First-principles data

One triplet O2 molecule in densified vitreous SiO<sub>2</sub> (at one cell's bottleneck, in a ring of 8 Si and 8 O atoms, centred 1.65 Å from the nearest atom of the undisturbed glass, closest contact O to O 2.43 Å) was studied in transition-state theory on r²SCAN+rVV10 (remark: not checked against measurements; the glass is a bond-switching model; the search can miss sites where the gas takes an electron or reacts; uncertain by an order of magnitude or more; a real film may be far more permeable), where its decadic logarithm of the gas permeability coefficient in mol·m⁻¹·s⁻¹·Pa⁻¹ for that cell at infinite dilution and 25 °C equals -37.8, its decadic logarithm of the gas permeability coefficient in mol·m⁻¹·s⁻¹·Pa⁻¹ for that cell at infinite dilution and 200 °C equals -29.6, its decadic logarithm of the gas permeability coefficient in mol·m⁻¹·s⁻¹·Pa⁻¹ for that cell at infinite dilution and 400 °C equals -25.3 and its decadic logarithm of the gas permeability coefficient in mol·m⁻¹·s⁻¹·Pa⁻¹ for that cell at infinite dilution and 900 °C equals -20.9.
Within transition-state theory on r²SCAN+rVV10, one CO molecule in p-OSG (SiCOH) with 2 CH3 per 3 Si (cell composition Si<sub>27</sub>C<sub>18</sub>O<sub>45</sub>H<sub>54</sub>) (at one cell's bottleneck, centred 3.02 Å from the nearest atom of the undisturbed glass, closest contact O to H 2.97 Å) (remark: not checked against measurements; the glass is a bond-switching model; a lower path may be missing; the top is approximate, as no saddle converged; uncertain by an order of magnitude or more; a real film may be far more permeable) is found to have a decadic logarithm of the gas permeability coefficient in mol·m⁻¹·s⁻¹·Pa⁻¹ for that cell at infinite dilution and 25 °C of -11.7, a decadic logarithm of the gas permeability coefficient in mol·m⁻¹·s⁻¹·Pa⁻¹ for that cell at infinite dilution and 200 °C of -12.1 and a decadic logarithm of the gas permeability coefficient in mol·m⁻¹·s⁻¹·Pa⁻¹ for that cell at infinite dilution and 400 °C of -12.2.
Within transition-state theory on r²SCAN+rVV10, one Ar atom in a-SiBCN containing 8 at.% H (Si<sub>28</sub>B<sub>24</sub>N<sub>54</sub>C<sub>8</sub>H<sub>10</sub> cell) (at one cell's bottleneck, in a ring of 8 Si, 3 B and 11 N atoms, centred 1.98 Å from the nearest atom of the undisturbed glass, closest contact Ar to H 2.27 Å) (remark: not checked against measurements; the glass is a bond-switching model; uncertain by an order of magnitude or more; a real film may be far more permeable) is found to have a decadic logarithm of the gas permeability coefficient in mol·m⁻¹·s⁻¹·Pa⁻¹ for that cell at infinite dilution and 200 °C of -30.6 and a decadic logarithm of the gas permeability coefficient in mol·m⁻¹·s⁻¹·Pa⁻¹ for that cell at infinite dilution and 400 °C of -25.7.
One H2 molecule in methylated silica glass (SiCOH) with equal numbers of methyl groups and Si atoms (simulation cell Si<sub>22</sub>C<sub>22</sub>O<sub>33</sub>H<sub>66</sub>) was studied in transition-state theory on rev-vdW-DF2 on r²SCAN+rVV10 geometries (remark: not checked against measurements; the glass is a bond-switching model; uncertain by an order of magnitude or more; a real film may be far more permeable), where its log10 permeability in mol/(m s Pa) at 25 °C (dilute-gas limit, median of 5 cells) equals -15.8, its log10 permeability in mol/(m s Pa) at 200 °C (dilute-gas limit, median of 5 cells) equals -14.6 and its log10 permeability in mol/(m s Pa) at 400 °C (dilute-gas limit, median of 5 cells) equals -13.9.
Within transition-state theory on r²SCAN on r²SCAN+rVV10 geometries, one NO molecule in glassy Si<sub>4</sub>O<sub>5</sub>N<sub>2</sub> (remark: not checked against measurements; a learned potential made the glass; the search can miss sites where the gas takes an electron or reacts; uncertain by an order of magnitude or more; a real film may be far more permeable) is found to have a log10 permeability in mol/(m s Pa) at 25 °C (dilute-gas limit, median of 5 cells) of -42.5, a log10 permeability in mol/(m s Pa) at 200 °C (dilute-gas limit, median of 5 cells) of -32.5, a log10 permeability in mol/(m s Pa) at 400 °C (dilute-gas limit, median of 5 cells) of -27.4 and a log10 permeability in mol/(m s Pa) at 900 °C (dilute-gas limit, median of 5 cells) of -22.2.
Within transition-state theory on r²SCAN+rVV10, one NH3 molecule in borophosphosilicate glass with three B and two P to 14 Si (modelled as Si28B6P4O75) (at one cell's bottleneck, in a ring of 8 Si, 3 B, 1 P and 12 O atoms, centred 2.08 Å from the nearest atom of the undisturbed glass, closest contact H to O 1.91 Å) (remark: not checked against measurements; the glass is a bond-switching model; may hold only below about 10^-1 Pa; a lower path may be missing; uncertain by an order of magnitude or more; a real film may be far more permeable) is found to have a decadic logarithm of the gas permeability coefficient in mol·m⁻¹·s⁻¹·Pa⁻¹ for that cell at infinite dilution and 25 °C of -27.0.
One HCl molecule in a-Si:H with 10 at.% H (H<sub>12</sub>Si<sub>108</sub> model) was studied in transition-state theory on r²SCAN+rVV10 (remark: not checked against measurements; a learned potential made the glass; for the intact gas, which may also react with the glass; may be too low, as a cell with no path isn't counted; uncertain by an order of magnitude or more; a real film may be far more permeable), where its log10 permeability in mol/(m s Pa) at 25 °C (dilute-gas limit, median of 2 cells) equals -56.7, its log10 permeability in mol/(m s Pa) at 200 °C (dilute-gas limit, median of 2 cells) equals -41.5 and its log10 permeability in mol/(m s Pa) at 400 °C (dilute-gas limit, median of 2 cells) equals -33.8.
One H2 molecule in glassy MgSiO<sub>3</sub> was studied in transition-state theory on rev-vdW-DF2 on r²SCAN+rVV10 geometries (remark: not checked against measurements; a learned potential made the glass; uncertain by an order of magnitude or more; a real film may be far more permeable; in some cells counted from a lower form of the glass, or a lower path may be missing), where its log10 permeability in mol/(m s Pa) at 25 °C (dilute-gas limit, median of 5 cells) equals -38.9, its log10 permeability in mol/(m s Pa) at 200 °C (dilute-gas limit, median of 5 cells) equals -29.6, its log10 permeability in mol/(m s Pa) at 400 °C (dilute-gas limit, median of 5 cells) equals -24.9 and its log10 permeability in mol/(m s Pa) at 900 °C (dilute-gas limit, median of 5 cells) equals -20.0.